DFT results

PBEsol predicts that Fr3CuAg2P2 (C2/m, no. 12) has a bulk elastic modulus of 24 GPa.
PBEsol gives cubic tin dioxide (Pa-3, no. 205) (+3.38% shear strain between [110] and [001]) a CBM effective mass of 0.13 m0. When unstrained SnO2 (rutile, P42/mnm) is measured, the electron mass is 0.24 m_e.